tetragonal CrCo₈ [I4/mmm, no. 139], +1.6% uniaxial strain along [100] by PBEsol (remark: doubtful) => DOS near E_F (about ±0.2 eV) 1.251 states/eV per atom, spin polarization near the Fermi level -57.14 %, max. atomic spin moment m_s 1.634 μB, E_strain 2.553 meV per atom, uniaxial tensile stress (negative in compression) 4.906 GPa
tetragonal V₇Pt [I4/mmm, no. 139] by optB88-vdW => DOS near E_F (about ±0.2 eV) 0.755 states/eV per atom